Computed values

Within r²SCAN, BiAgEu in #186 is found to have an enthalpy of formation of -0.71 eV atom⁻¹. SnInNaF6 in #149 (-0.5% equibiaxial strain in (0001)) was studied in GGA-PBEsol, where its V/N equals 18.0 A^3/atom.